Computed values

Calculations on Fe<sub>3</sub>MnO<sub>5</sub> (Cmcm) with r²SCAN+U yield an atomic volume of 10 A^3/atom.